Calculated properties

| formula | space group | theory | cell volume per atom [Å3/atom] |
|---|---|---|---|
| orthorhombic GaSbO3 | #54 | HSE06 | 13 |